Computed values

With r2SCAN meta-GGA, we obtain for an O atom (bonded to 1 In and 2 Ga; 2.99 Å from the defect) at interstitial H (charge -1; as H on metal; nearest metals In at 1.9 Å, In at 1.9 Å, Ga at 3.2 Å, Ga at 3.2 Å and Zn at 3.3 Å) in InGaZnO4 in a low-density amorphous state at 4.75 g/cm³ (remark: such values missed their lab check; a learned potential made the glass; usually not the lowest form at this charge; includes a lasting rearrangement of the glass) a ¹⁷O quadrupolar coupling constant C_Q of 5.22 MHz and an electric field gradient asymmetry parameter of 0.41.